Formula	Space group	Method	EPC constant λ at a p-type doping level of 0.05 holes/atom (r2SCAN)	r2SCAN logarithmically averaged phonon energy ħω_log at a doping of 0.05 holes per atom [meV]	Anisotropic Tc at a doping of 0.05 holes per atom (r2SCAN) [K]	Superconducting critical temperature Tc at a hole concentration of 0.05 per atom in r2SCAN [K]
monoclinic OsSbS	#14	DFT (r2SCAN)	0.509	21.9	3.5	3.0
Ba2Cu2ZrSe5	C2/m	DFT (r2SCAN)	0.236	9.8	0.0	0.0
tetragonal ordered In0.5Al0.5Sb	#115	DFT (r2SCAN)	0.239	12.1	0.0	0.0
monoclinic Sn4Ac2Ca3	#14	DFT (r2SCAN)	0.31	11.1	0.0	0.0
orthorhombic ScTbS3	#62	DFT (r2SCAN)	0.30	13.2	0.2	0.0
tetragonal CaB2C2	#140	DFT (r2SCAN)	0.841	59.0	74.3	34.4
rhombohedral GeSb2Se4	#160	DFT (r2SCAN)	0.387	8.8	0.3	0.3
cubic ordered In0.75Al0.25Sb	#215	DFT (r2SCAN)	0.225	10.1	0.0	0.0
cubic ordered In0.75Ga0.25P	#215	DFT (r2SCAN)	0.184	16.7	0.0	0.0
orthorhombic Cu3PSe4	#31	DFT (r2SCAN)	0.143	14.0	0.0	0.0
monoclinic LaAsP	#14	DFT (r2SCAN)	0.552	14.8	2.8	2.7